First-principles data

crystal & symmetry & method & result \\
\hline
tetragonal BaHI (barium hydride iodide) & P4/nmm & HSE06 & magnetic moment per atom 0.00 μB per atom \\
orthorhombic Rh$_{5}$Si$_{3}$ & Pbam & PBEsol & formation enthalpy -0.81 eV/atom \\